Computed values

At the r2SCAN level, an In atom (bonded to 4 O; 3.72 Å from the defect) at interstitial H (charge -1; as H on metal; nearest metals In at 1.9 Å, In at 2.0 Å, In at 3.2 Å, In at 3.4 Å and In at 3.5 Å) in amorphous InGaO_x (In/Ga = 3/1) (remark: such values missed their lab check, which had only other elements; a learned potential made the glass; usually not the lowest form at this charge) shows a C_Q(¹¹⁵In) of -347 MHz and an electric field gradient asymmetry parameter of 0.06.

According to HSE06 on r2SCAN geometries, an In atom (bonded to 5 O; to 6 O without the defect; 3.98 Å from the defect) at an O vacancy holding two H (charge 0; as two H on metals; the missing O was bonded to 3 In and 1 Zn; nearest metals In at 2.0 Å, In at 2.2 Å, In at 2.3 Å, Zn at 3.1 Å and Ga at 3.6 Å) in amorphous In-Ga-Zn oxide (In:Ga:Zn = 2:1:1) (remark: such values missed their lab check, which had only other elements; a learned potential made the glass) has a C_Q(¹¹⁵In) of 437 MHz.

According to r2SCAN with semicore states, an In atom (bonded to 5 O at 2.09 to 2.25 Å) in amorphous 1:4:1 indium-gallium-zinc oxide (quenched, defect-free, sample ID 1) (remark: such values missed their lab check, which had only other elements; a learned potential made the glass; the sign means little, as η is near 1) has a C_Q(¹¹⁵In) of 279 MHz.

At the LAK on r2SCAN geometries level, an In atom (neighbours O at 2.14, 2.19, 2.19, 2.21 and 2.28 Å; H at 1.82 Å; nearest metal Ga at 3.12 Å; 1.82 Å from the defect) at interstitial H (charge -1; as H on metal; nearest metals In at 1.8 Å, In at 2.1 Å, In at 2.9 Å, In at 2.9 Å and In at 3.2 Å) in amorphous 10:1:1 indium-gallium-zinc oxide (remark: such values missed their lab check, which had only other elements; a learned potential made the glass; usually not the lowest form at this charge) shows a C_Q(¹¹⁵In) of -242 MHz and an electric field gradient asymmetry parameter of 0.45.

At the r2SCAN level, an In atom (bonded to 5 O; 3.84 Å from the defect) at an O vacancy (charge 0; the missing O was bonded to 2 In and 2 Zn; nearest metals In at 1.7 Å, Zn at 2.3 Å, In at 2.5 Å, Zn at 2.6 Å and Zn at 3.1 Å) in amorphous InZnO_x (In/Zn = 1/3) (remark: such values missed their lab check, which had only other elements; a learned potential made the glass; it may ionize in a larger cell; includes a lasting rearrangement of the glass) shows a C_Q(¹¹⁵In) of 230 MHz and an electric field gradient asymmetry parameter of 0.71.

At the r2SCAN level, an In atom (bonded to 5 O; 3.09 Å from the defect) at an O vacancy (charge +2; the missing O was bonded to 2 In and 1 Zn; nearest metals Zn at 2.0 Å, In at 2.4 Å, In at 2.6 Å, In at 3.1 Å and Zn at 3.1 Å) in amorphous 4:2:3 indium-gallium-zinc oxide (remark: such values missed their lab check, which had only other elements; a learned potential made the glass) shows a C_Q(¹¹⁵In) of -214 MHz and an electric field gradient asymmetry parameter of 0.86.

According to LAK on r2SCAN geometries, an In atom (bonded to 5 O; 3.13 Å from the defect) at interstitial H (charge +1; as a hydroxyl; nearest metals In at 2.4 Å, In at 2.6 Å, In at 2.7 Å, Zn at 2.7 Å and In at 3.1 Å) in amorphous 4:1:1 indium-gallium-zinc oxide (remark: such values missed their lab check, which had only other elements; a learned potential made the glass) has a C_Q(¹¹⁵In) of 311 MHz.

According to r2SCAN, an In atom (bonded to 5 O at 2.09 to 2.21 Å) in amorphous InZnO_x (In/Zn = 2/1) (quenched, defect-free, sample ID 2) (remark: such values missed their lab check, which had only other elements; a learned potential made the glass) has a C_Q(¹¹⁵In) of 316 MHz and an electric field gradient asymmetry parameter of 0.22.

According to LAK on r2SCAN geometries, an In atom (bonded to 5 O; to 6 O without the defect; 2.37 Å from the defect) at an O vacancy (charge +2; the missing O was bonded to 2 In and 2 Zn; nearest metals Zn at 2.2 Å, In at 2.4 Å, In at 2.4 Å, Ga at 3.0 Å and Zn at 3.5 Å) in InGaZnO4 (amorphous) (remark: such values missed their lab check, which had only other elements; a learned potential made the glass; includes a lasting rearrangement of the glass) has a C_Q(¹¹⁵In) of 327 MHz.

At the r2SCAN level, an In atom (bonded to 6 O; 3.23 Å from the defect) at interstitial H (charge -1; as H on metal; nearest metals In at 1.9 Å, In at 1.9 Å, Ga at 2.5 Å, Ga at 2.6 Å and In at 3.2 Å) in amorphous InGaO_x (In/Ga = 2/1) (remark: such values missed their lab check, which had only other elements; a learned potential made the glass; usually not the lowest form at this charge; includes a lasting rearrangement of the glass) shows a C_Q(¹¹⁵In) of -159 MHz and an electric field gradient asymmetry parameter of 0.25.

At the r2SCAN with semicore states level, an In atom (bonded to 6 O at 2.12 to 2.32 Å) in amorphous 3:1:1 indium-gallium-zinc oxide (quenched, defect-free, sample ID 2) (remark: such values missed their lab check, which had only other elements; a learned potential made the glass) shows a C_Q(¹¹⁵In) of -207 MHz.

At the LAK on r2SCAN geometries level, an In atom (bonded to 6 O at 2.09 to 2.30 Å) in amorphous 2:2:1 indium-gallium-zinc oxide (quenched, defect-free, sample ID 3) (remark: such values missed their lab check, which had only other elements; a learned potential made the glass) shows a C_Q(¹¹⁵In) of -135 MHz.

At the r2SCAN level, an In atom (neighbours O at 2.13, 2.19, 2.20 and 2.23 Å; H at 1.76 Å; nearest metal In at 3.26 Å; 1.76 Å from the defect) at an O vacancy holding one H (charge -1; as H on metal; the missing O was bonded to 3 In; nearest metals In at 2.1 Å, In at 2.4 Å, In at 2.5 Å, In at 3.2 Å and In at 3.6 Å) in In2O3 (amorphous) (remark: such values missed their lab check, which had only other elements; a learned potential made the glass; it may ionize in a larger cell; metals trap two of the electrons, and in HSE06 such forms are almost never as stable as charge +1; includes a lasting rearrangement of the glass) shows a C_Q(¹¹⁵In) of -229 MHz and an electric field gradient asymmetry parameter of 0.66.

At the HSE06 on r2SCAN geometries level, an In atom (bonded to 6 O at 2.05 to 2.31 Å) in amorphous In-Ga-Zn oxide (In:Ga:Zn = 2:1:2) (defect-free, quenched sample 1) (remark: such values missed their lab check, which had only other elements; a learned potential made the glass) shows a C_Q(¹¹⁵In) of 186 MHz.

According to r2SCAN, an In atom (bonded to 6 O; 3.94 Å from the defect) at an O vacancy holding one H (charge +1; as H on metal; the missing O was bonded to 1 In and 3 Zn; nearest metals Zn at 1.7 Å, In at 2.2 Å, Zn at 2.4 Å, Zn at 2.5 Å and In at 3.3 Å) in amorphous InZnO_x (In/Zn = 1/1) (remark: such values missed their lab check, which had only other elements; a learned potential made the glass; the sign means little, as η is near 1) has a C_Q(¹¹⁵In) of -118 MHz and an electric field gradient asymmetry parameter of 0.96.

According to r2SCAN, an In atom (bonded to 5 O at 2.14 to 2.32 Å) in amorphous 5:1:6 indium-gallium-zinc oxide (quenched, defect-free, sample ID 4) (remark: such values missed their lab check, which had only other elements; a learned potential made the glass) has a C_Q(¹¹⁵In) of 177 MHz and an electric field gradient asymmetry parameter of 0.67.

At the LAK on r2SCAN geometries level, an In atom (bonded to 6 O; 2.62 Å from the defect) at interstitial H (charge +1; as a hydroxyl; nearest metals Zn at 2.3 Å, Zn at 2.4 Å, In at 2.6 Å, In at 2.6 Å and In at 2.8 Å) in amorphous 3:1:2 indium-gallium-zinc oxide (remark: such values missed their lab check, which had only other elements; a learned potential made the glass) shows a C_Q(¹¹⁵In) of 238 MHz.

At the r2SCAN level, an In atom (neighbours O at 2.08, 2.13, 2.15, 2.18 and 2.21 Å; H at 1.89 Å; nearest metal Zn at 3.13 Å; 1.89 Å from the defect) at an O vacancy holding one H (charge +1; as H on metal; the missing O was bonded to 4 In; nearest metals In at 2.2 Å, In at 2.3 Å, In at 2.5 Å, In at 2.7 Å and Zn at 2.9 Å) in amorphous InZnO_x (In/Zn = 5/1) (remark: such values missed their lab check, which had only other elements; a learned potential made the glass) shows a C_Q(¹¹⁵In) of 145 MHz and an electric field gradient asymmetry parameter of 0.63.

At the HSE06 on r2SCAN geometries level, an In atom (bonded to 5 O; 2.22 Å from the defect) at an O vacancy (charge +2; the missing O was bonded to 2 In and 2 Zn; nearest metals In at 2.0 Å, In at 2.2 Å, Zn at 2.7 Å, Zn at 3.2 Å and Zn at 3.7 Å) in amorphous 1:3:2 indium-gallium-zinc oxide (remark: such values missed their lab check, which had only other elements; a learned potential made the glass) shows a C_Q(¹¹⁵In) of 362 MHz.

According to r2SCAN, an In atom (bonded to 5 O at 2.10 to 2.35 Å) in amorphous In-Zn oxide (In:Zn = 1:5) (defect-free, quenched sample 1) (remark: such values missed their lab check, which had only other elements; a learned potential made the glass; the sign means little, as η is near 1) has a C_Q(¹¹⁵In) of 103 MHz and an electric field gradient asymmetry parameter of 0.99.